In4Li5 (P-3m1) (+2.4% uniaxial strain along [11-20], other dimensions held) was studied in PET-OMAD-S (machine-learned potential), where its energy relative to the unstrained cell equals 2.443 meV/atom and its uniaxial stress, positive in tension equals 1.685 GPa.
Within CHGNet 0.3.0 (machine-learned potential), LiMoP2O8 (P21/c) (-4.5% uniaxial strain along [100], other dimensions held) is found to have an energy relative to the unstrained cell of 8.042 meV/atom and a uniaxial stress, positive in tension of -3.957 GPa.